{"compound": "the aqueous cleavage of the Si-O bond of Si(OH)2F-OSiH3 (a cluster model of SiO2) by water (helped by acetic acid)", "system": "3 further explicit waters, etchant at 1 mol/L, associative path", "method": "LC-ωPBE-D3(BJ)/SMD//B3LYP-D4", "remark": "this method missed its lab check; the change with temperature is unreliable", "log₁₀(k_TST/s⁻¹) per bond (80 °C, [etchant] = 1 M)": 2.8}
{"compound": "aqueous-phase Ge–H bond breaking by the HF2⁻ ion in GeH(GeH3)F-H (a molecular model of germanium)", "system": "with 3 extra water molecules treated explicitly, 1 mol L⁻¹ etchant, direct pathway involving no adduct", "method": "r²SCAN-D4/SMD//B3LYP-D4", "remark": "this method missed its lab check; the change with temperature is unreliable; ωB97M-V's barriers for Ge and SiGe are far above those from measured etch rates", "log₁₀(k_TST/s⁻¹) per bond (80 °C, [etchant] = 1 M)": -4.4}
{"compound": "aqueous cleavage of the Ti-O bond of Ti(OH)3-OSi(OH)3 (a cluster model of a silicate of Ti) by acid hydrolysis with H3O⁺", "system": "hydrolysis reaction, 3 additional explicit waters, etchant concentration 1 mol/L", "method": "PBE0-D3(BJ)/SMD//B3LYP-D4", "remark": "this method missed its lab check; the change with temperature is unreliable; the metal has fewer neighbors than in many solids, so may react far more easily than its film; the metal may hold too few waters; ωB97M-V's barriers on metals are below measured ones; forms with a further bridge, which can be much lower, were left out", "log₁₀(k_TST/s⁻¹) per bond (80 °C, [etchant] = 1 M)": 5.2, "log₁₀(k_TST/s⁻¹) per bond (160 °C, [etchant] = 1 M)": 4.5}
{"compound": "the aqueous cleavage of the Si-N bond of SiF3-NHSiH3 (a cluster model of silicon nitride) by F⁻", "system": "no further explicit waters, etchant at 1 mol/L, associative path", "method": "ωB97M-V/C-PCM//B3LYP-D4", "remark": "this method missed its lab check; the change with temperature is unreliable; rough, as its top isn't a saddle; with so few waters the separated reactants lie too high, so the etchant seems too reactive; ωB97M-V's Si-N barriers are far below those from measured etch rates", "log₁₀(k_TST/s⁻¹) per bond (80 °C, [etchant] = 1 M)": -18.9}
{"compound": "aqueous-phase reaction of HF with SiH(SiH3)2-SiH3 (Si cluster model) that breaks the Si-Si bond", "system": "with 3 extra water molecules treated explicitly, 1 mol L⁻¹ etchant, direct pathway involving no adduct", "method": "LC-ωPBE-D3(BJ)/SMD//B3LYP-D4", "remark": "this method missed its lab check; the change with temperature is unreliable", "log₁₀(k_TST/s⁻¹) per bond (80 °C, [etchant] = 1 M)": -7.9}
{"compound": "aqueous oxidation of the Si-Si bond of SiF-Si across the dimer of a nine-atom cage cut from Si(100) and capped with H (a cluster model of silicon) by HO2⁻", "system": "3 additional explicit water molecules, 1 M etchant, stepwise oxidation", "method": "ωB97M-V/C-PCM//B3LYP-D4", "remark": "this method missed its lab check; the change with temperature is unreliable", "log₁₀(k_TST/s⁻¹) per bond (80 °C, [etchant] = 1 M)": 3.7}
{"compound": "the aqueous cleavage of the Si-Si bond of SiH(GeH3)2-SiH3 (a cluster model of SiGe) by HF2⁻", "system": "3 further explicit waters, etchant at 1 mol/L, associative path", "method": "r²SCAN-D4/SMD//B3LYP-D4", "remark": "this method missed its lab check; the change with temperature is unreliable", "log₁₀(k_TST/s⁻¹) per bond (80 °C, [etchant] = 1 M)": -5.8}
{"compound": "the aqueous cleavage of the Ge-O bond of GeCl2(OH)-OGeH3 (a cluster model of GeO2) by HF", "system": "3 further explicit waters, etchant at 1 mol/L, associative path", "method": "PBE0-D3(BJ)/SMD//B3LYP-D4", "remark": "this method missed its lab check; the change with temperature is unreliable; the vibrations don't confirm a saddle", "log₁₀(k_TST/s⁻¹) per bond (80 °C, [etchant] = 1 M)": 5.2}
{"compound": "the aqueous cleavage of the Si-N bond of Si(CH3)3-NHSiH3 (a cluster model of SiCN) by acid hydrolysis with H3O⁺", "system": "3 further explicit waters, etchant at 1 mol/L, associative path", "method": "PBE0-D3(BJ)/SMD//B3LYP-D4", "remark": "this method missed its lab check; the change with temperature is unreliable; ωB97M-V's Si-N barriers are far below those from measured etch rates", "log₁₀(k_TST/s⁻¹) per bond (80 °C, [etchant] = 1 M)": 5.6, "log₁₀(k_TST/s⁻¹) per bond (160 °C, [etchant] = 1 M)": 5.3}
{"compound": "H3O⁺-mediated Si–Ge bond hydrolysis in Si(GeH3)(OH)2–GeH3 (SiGe cluster model) in aqueous solution", "system": "with 3 extra water molecules treated explicitly, 1 mol L⁻¹ etchant, direct pathway involving no adduct", "method": "ωB97M-V/C-PCM//B3LYP-D4", "remark": "this method missed its lab check; the change with temperature is unreliable; probably too high, as the hydronium must stay beside the bond; ωB97M-V's barriers for Ge and SiGe are far above those from measured etch rates", "log₁₀(k_TST/s⁻¹) per bond (80 °C, [etchant] = 1 M)": -11.2, "log₁₀(k_TST/s⁻¹) per bond (160 °C, [etchant] = 1 M)": -8.9}
{"compound": "wet-etch step in which HF in water breaks the Si-O bond of the SiO2 cluster model Si(OH)3-OSiH3", "system": "no further explicit waters, etchant at 1 mol/L, associative path", "method": "LC-ωPBE-D3(BJ)/SMD//B3LYP-D4", "remark": "this method missed its lab check; the change with temperature is unreliable", "log₁₀(k_TST/s⁻¹) per bond (80 °C, [etchant] = 1 M)": -2.7}
{"compound": "Si-Cl hydrolysis (aq., HF-assisted, Si(SiH3)3-Cl cluster for post-halogen-etch Si)", "system": "3 additional explicit water molecules, 1 M etchant, associative mechanism", "method": "PBE0-D3(BJ)/SMD//B3LYP-D4", "remark": "this method missed its lab check; the change with temperature is unreliable; the vibrations don't confirm a saddle", "log₁₀(k_TST/s⁻¹) per bond (80 °C, [etchant] = 1 M)": 5.3}
{"compound": "aqueous cleavage of the Si-N bond of Si(OH)2-NH in the ring Si(OH)2NH(SiH2NH) (a cluster model of silicon nitride) by water", "system": "3 additional explicit water molecules, pure water, associative mechanism", "method": "ωB97M-V/C-PCM//B3LYP-D4", "remark": "this method missed its lab check; the change with temperature is unreliable; ωB97M-V's Si-N barriers are far below those from measured etch rates", "per-bond log10 TST rate (rate in s⁻¹) in water alone at T = 80 °C": 4.6, "per-bond log10 TST rate (rate in s⁻¹) in water alone at T = 160 °C": 4.4}
{"compound": "wet-etch step in which HF in water breaks the B-O bond of the B2O3 cluster model B(OH)2-OB(OH)2", "system": "3 additional explicit water molecules, 1 M etchant, associative mechanism", "method": "r²SCAN-D4/SMD//B3LYP-D4", "remark": "this method missed its lab check; the change with temperature is unreliable", "log₁₀(k_TST/s⁻¹) per bond (80 °C, [etchant] = 1 M)": 5.2}
{"compound": "the aqueous oxidation of the Si-Si bond of Si(OH)2-Si on an edge of a ten-atom cage cut from silicon and capped with H, as on a (100) face (a cluster model of silicon) by H2O2", "system": "3 further explicit waters, etchant at 1 mol/L, multistep oxidation", "method": "r²SCAN-D4/SMD//B3LYP-D4", "remark": "this method missed its lab check; the change with temperature is unreliable", "log₁₀(k_TST/s⁻¹) per bond (80 °C, [etchant] = 1 M)": 3.2}
{"compound": "wet-etch step in which HF in water breaks the Ga-Sb bond of the GaSb cluster model Ga(OH)2(H2O)-SbH2", "system": "3 extra explicit H2O, [etchant] = 1 M, incoming ligand coordinates to the metal first", "method": "r²SCAN-D4/SMD//B3LYP-D4", "remark": "this method missed its lab check; the change with temperature is unreliable; the metal has fewer neighbors than in many solids, so may react far more easily than its film; the metal may hold too few waters; ωB97M-V's barriers on metals are below measured ones", "log₁₀(k_TST/s⁻¹) per bond (80 °C, [etchant] = 1 M)": -2.8}
{"compound": "the aqueous cleavage of the Si-Cl bond of Si(SiH3)3-Cl (a cluster model of silicon after a halogen's etch) by OH⁻", "system": "3 further explicit waters, etchant at 1 mol/L, direct path with no adduct", "method": "r²SCAN-D4/SMD//B3LYP-D4", "remark": "this method missed its lab check; the change with temperature is unreliable; rough, as its top isn't a saddle", "log₁₀(k_TST/s⁻¹) per bond (80 °C, [etchant] = 1 M)": 5.1}
{"compound": "Si–N bond-breaking reaction of Si(NHSiH3)3-NH2 (a cluster representing silicon nitride) with HF and acetic acid in water", "system": "associative reaction path, 1 M etchant as a preformed complex, 3 added explicit waters", "method": "r²SCAN-D4/SMD//B3LYP-D4", "remark": "this method missed its lab check; the change with temperature is unreliable; ωB97M-V's Si-N barriers are far below those from measured etch rates", "log10 of the reaction rate per bond in 1/s from the Eyring equation at 80 °C with the preassociated etchant complex at 1 M": 8.6}
{"compound": "water-induced Ge–Si bond scission in aqueous Ge(SiH3)2(OH)-SiH3 (a molecular model of SiGe)", "system": "+3 explicit H2O, pure H2O, direct, no adduct", "method": "r²SCAN-D4/SMD//B3LYP-D4", "remark": "this method missed its lab check; the change with temperature is unreliable; ωB97M-V's barriers for Ge and SiGe are far above those from measured etch rates", "per-bond log10 TST rate (rate in s⁻¹) in water alone at T = 80 °C": -11.9, "per-bond log10 TST rate (rate in s⁻¹) in water alone at T = 160 °C": -8.8}
{"compound": "H3PO4-promoted hydrolytic cleavage of the Si–N bond of Si(OSiH3)2(OH)-NHSiH3 (a cluster representing silicon oxynitride) in water", "system": "3 additional explicit water molecules, 1 M etchant, associative mechanism", "method": "ωB97M-V/C-PCM//B3LYP-D4", "remark": "this method missed its lab check; the change with temperature is unreliable; ωB97M-V's Si-N barriers are far below those from measured etch rates", "log₁₀(k_TST/s⁻¹) per bond (80 °C, [etchant] = 1 M)": 1.7, "log₁₀(k_TST/s⁻¹) per bond (160 °C, [etchant] = 1 M)": 1.8}
{"compound": "aqueous-phase reaction of HF with Si(SiH3)(OH)2-SiH3 (Si cluster model) that breaks the Si-Si bond", "system": "3 additional explicit water molecules, 1 M etchant, associative mechanism", "method": "ωB97M-V/C-PCM//B3LYP-D4", "remark": "this method missed its lab check; the change with temperature is unreliable", "log₁₀(k_TST/s⁻¹) per bond (80 °C, [etchant] = 1 M)": -0.7}
{"compound": "wet-etch step in which HF in water breaks the Sc-N bond of the ScN cluster model Sc(OH)2(H2O)-NHSc(OH)2(H2O)", "system": "3 extra explicit H2O, [etchant] = 1 M, incoming ligand coordinates to the metal first", "method": "PBE0-D3(BJ)/SMD//B3LYP-D4", "remark": "this method missed its lab check; the change with temperature is unreliable; the metal has fewer neighbors than in many solids, so may react far more easily than its film; the metal may hold too few waters; ωB97M-V's barriers on metals are below measured ones; forms with a further bridge, which can be much lower, were left out", "log₁₀(k_TST/s⁻¹) per bond (80 °C, [etchant] = 1 M)": 5.0}
{"compound": "attack of aqueous F⁻, accompanied by NH4⁺, on SiO2 (modeled by the Si(OH)F2-OSiH3 cluster) with rupture of the Si–O bond", "system": "associative reaction path, 1 M etchant as a preformed complex, 3 added explicit waters", "method": "LC-ωPBE-D3(BJ)/SMD//B3LYP-D4", "remark": "this method missed its lab check; the change with temperature is unreliable", "log10 of the reaction rate per bond in 1/s from the Eyring equation at 80 °C with the preassociated etchant complex at 1 M": 4.2}
{"compound": "the aqueous oxidation of the Si-Si bond of SiF-Si at a corner of a ten-atom cage cut from silicon and capped with H, as on a (111) face (a cluster model of silicon) by H2O2", "system": "3 further explicit waters, etchant at 1 mol/L, multistep oxidation", "method": "r²SCAN-D4/SMD//B3LYP-D4", "remark": "this method missed its lab check; the change with temperature is unreliable", "log₁₀(k_TST/s⁻¹) per bond (80 °C, [etchant] = 1 M)": 3.2}